Computed values

Within r2SCAN meta-GGA, EuAl2S4 in Cccm is found to have a me* along a of 0.52 m₀, a me* along b of 0.53 m₀ and an effective electron mass in the c direction of 1.5 m₀. GeP₂ in Pbam was studied in r²SCAN+rVV10, where its effective electron mass in the c direction equals 0.13 m₀, its me* along b equals 1.1 m₀ and its me* along a equals 1.7 m₀. In₂CrSnCl₆ in P1̄ was studied in r²SCAN+U+rVV10, where its me* along b equals 1.4 m₀ and its effective mass of electrons at an angle of 8° to the crystallographic a axis equals 12 m₀. Within r2SCAN meta-GGA, ScNb₃Se₆ in P6₃/mcm is found to have a conduction-band effective mass parallel to the ab plane of 0.65 m₀ and an effective electron mass in the c direction of 0.41 m₀. ScVO₃ in R3̄ was studied in r²SCAN+U, where its conduction-band effective mass parallel to the ab plane equals 2.5 m₀ and its effective electron mass in the c direction equals 2.1 m₀. Within r²SCAN+U+rVV10, KPbFe₂I₈ in P1 is found to have a me* at 5° from b of 5.0 m₀ and an electron effective mass along an axis tilted 18 degrees from [101̄] of 24 m₀. Within r²SCAN+rVV10, C₄H₆DyFO₆ in C2/m is found to have a me* along b of 1.1 m₀, an effective mass of electrons at an angle of 10° to the crystallographic a axis of 1.6 m₀ and an electron effective mass along a direction 10° from the reciprocal axis c* of 4.6 m₀. Within r²SCAN+rVV10, C₇H₂Cl₃N in P2₁/c is found to have an effective mass of electrons at an angle of 25° to the crystallographic a axis of 3.0 m₀, an electron effective mass along an axis tilted 9 degrees from [101] of 10 m₀ and a me* along b of 18 m₀. Within r²SCAN+rVV10, C12H4F6 in C2/c is found to have an effective electron mass in the c direction of 5.4 m₀ and a me* along b of 14 m₀. Within r2SCAN meta-GGA, Sr2(AsO4)Br in Pbcm is found to have a me* along a of 0.42 m₀, an effective electron mass in the c direction of 0.42 m₀ and a me* along b of 0.45 m₀. RbYBe₂F₈ in C2/m was studied in r2SCAN meta-GGA, where its me* along b equals 0.67 m₀, its electron effective mass along an axis tilted 17 degrees from [101] equals 0.72 m₀ and its electron effective mass along an axis tilted 17 degrees from [101̄] equals 0.75 m₀. La₂US₅ in Pnma was studied in r2SCAN meta-GGA, where its me* along b equals 0.92 m₀, its me* along a equals 1.2 m₀ and its effective electron mass in the c direction equals 1.5 m₀.